Formula & Space group & Case & Functional & Result \\
\hline
AlBeSiO3N & Pca21 & - & r²SCAN & κ_lat along the a axis at 300 K from the phonon Boltzmann equation in r2SCAN 19.48 W m-1 K-1; κ_lat,b (300 K, BTE, r2SCAN) 13.51 W m-1 K-1; lattice thermal conductivity along [001] at 300 K obtained by solving the BTE with r2SCAN force constants 25.43 W m-1 K-1; phonon mean free path at 50% cumulative lattice thermal conductivity at 300 K (BTE, r2SCAN) 68.6 nm; Tr(κL)/3 of the isotopically pure material at 300 K (BTE, r2SCAN functional) 19.58 W m-1 K-1; four-phonon (4ph) share of scattering among the phonons responsible for heat transport at 300 K from the Peierls–Boltzmann equation in r2SCAN 4.0 % \\
ordered In0.5Ga0.5Se & P-6m2 & temperature: 300 & r2SCAN+rVV10 & κ_lat along the highest-conductivity axis (T = 300 K, r2SCAN+rVV10) 13.4 W m-1 K-1; Tr(κL)/3 of the isotopically pure material at 300 K (BTE, r2SCAN functional) 9.52 W m-1 K-1; four-phonon (4ph) share of scattering among the phonons responsible for heat transport at 300 K from the Peierls–Boltzmann equation in r2SCAN 11.8 %; phonon mean free path at 50% cumulative lattice thermal conductivity at 300 K (BTE, r2SCAN) 80.0 nm; κ_lat along the a axis at 300 K from the phonon Boltzmann equation in r2SCAN 13.45 W m-1 K-1; κ_lat,b (300 K, BTE, r2SCAN) 13.45 W m-1 K-1 \\